Simulation summary

## baddeleyite (zirconia), H interstitial complexed with Zr-site Ca, charge -1, atom: Ca with 1 H at 2.19 Å and 7 O at 2.25 to 2.38 Å, part of the defect
r2SCAN ΔSCF results
remark: such values missed their lab check, which had only other elements
Ca 2p core-level shift with respect to Ca_Zr in the -2 charge state: 0.34 eV
initial-state Ca 2p binding-energy shift with respect to the Ca_Zr defect with charge -2: 0.36 eV
final-state contribution to the Ca 2p core-level shift relative to Ca on the Zr site in charge state -2: -0.02 eV

## wurtzite AlN (P63mc), Ca on Al's site next to Ti on Al's site, charge 0, atom: Ca with 4 N at 2.19 to 2.23 Å, part of the defect
r2SCAN ΔSCF results
remark: such values missed their lab check, which had only other elements
Ca 2p core-level shift with respect to Ca_Al in the -1 charge state: 0.69 eV
initial-state Ca 2p binding-energy shift with respect to the Ca_Al defect with charge -1: 0.72 eV
final-state contribution to the Ca 2p core-level shift relative to Ca on the Al site in charge state -1: -0.03 eV